{"compound": "HCHO adsorbed on the (0001) face of ruthenium with an existing adlayer of 2.5 acac/nm²", "system": "1.59 nm² cell, acac: acetylacetonate", "method": "rev-vdW-DF2", "shortest bond from adsorbate C to surface Ru [Å]": 2.13, "shortest bond from adsorbate O to surface Ru [Å]": 2.15, "longest C-H bond length within the adsorbate [Å]": 1.11, "C-O bond length within the adsorbate [Å]": 1.41}